DFT results

When Sc2Se3 (Pnma) (-1% biaxial strain in the (100) plane) is calculated with GGA-PBE, the E_strain is 1.798 meV/atom and the ⟨σ_∥⟩ (tension positive) is -1.300 GPa.
When cubic Rb3Bi (Fm-3m) (-1.6% uniaxial strain along [110]) is calculated with GGA-PBEsol, the E_strain is 0.459 meV/atom and the applied uniaxial stress (σ > 0 for tension) is -0.195 GPa.
When HgZnTe2 (P-4m2) (-3% biaxial strain in the (110) plane) is calculated with PET-OMat-S (machine-learned potential), the E_strain is 8.925 meV/atom and the ⟨σ_∥⟩ (tension positive) is -1.490 GPa.
We ran PET-MAD-S 1.6 (machine-learned potential) on In3Ga5N4As4 (P3m1) (-1.5% uniaxial strain along [1-100]) and found that its E_strain is 1.160 meV/atom and its applied uniaxial stress (σ > 0 for tension) is -1.366 GPa.
When ZrTiSi2 (P21/m) (+0.5% biaxial strain in the (100) plane) is calculated with PET-OMat-S (machine-learned potential), the E_strain is 0.747 meV/atom and the ⟨σ_∥⟩ (tension positive) is 1.439 GPa.
When Na4H3F (P4/mmm) (+0.75% shear strain between [110] and [001]) is calculated with SevenNet-l3i5 (machine-learned potential), the E_strain is 0.046 meV/atom and the shear stress component is 0.141 GPa.
When SnGeSi2O8 (Pm) (-2% biaxial strain in the (001) plane) is calculated with GGA-PBEsol, the E_strain is 9.309 meV/atom and the ⟨σ_∥⟩ (tension positive) is -7.753 GPa.
We ran GGA-PBEsol on LiInSn2O6 (Pmm2) (-1% biaxial strain in the (001) plane) and found that its E_strain is 2.123 meV/atom and its ⟨σ_∥⟩ (tension positive) is -2.257 GPa.
When WMo3S6Te2 (Imm2) (+1.5% biaxial strain in the (010) plane) is calculated with rev-vdW-DF2, the E_strain is 6.007 meV/atom and the ⟨σ_∥⟩ (tension positive) is 3.281 GPa.
We ran r²SCAN on K4CdP2 (R-3m) (+0.8% uniaxial strain along [11-20]) and found that its E_strain is 0.190 meV/atom and its applied uniaxial stress (σ > 0 for tension) is 0.210 GPa.
We ran Stillinger-Weber (force field) on Cd2ZnS3 (I-4m2) (+3% uniaxial strain along [100]) and found that its E_strain is 6.759 meV/atom and its applied uniaxial stress (σ > 0 for tension) is 3.115 GPa.
We ran GGA-PBEsol on C54 TiSi2 (Fddd) (-2.4% biaxial strain in the (010) plane) (remark: doubtful: it includes the strain energy of another functional's geometry) and found that its E_strain is 8.387 meV/atom.
We ran GGA-PBEsol on delafossite CuRhO2 (+1.5% shear strain between [0001] and [1-100]) and found that its E_strain is 0.219 meV/atom and its shear stress component is 0.405 GPa.
We ran GGA-PBEsol on a sheet of HfSeTe (+3% biaxial strain in its plane) (remark: doubtful) and found that its E_strain is 14.64 meV/atom.
When RbKHgO2 (I4mm) (+2.4% uniaxial strain along [001]) is calculated with GGA-PBE, the E_strain is 2.252 meV/atom and the applied uniaxial stress (σ > 0 for tension) is 1.199 GPa.
When CuAlSSe (R3m) (-2.25% biaxial strain in the (11-20) plane, other dimensions held) is calculated with PBEsol+D3(BJ), the E_strain is 10.36 meV/atom and the ⟨σ_∥⟩ (tension positive) is -4.000 GPa.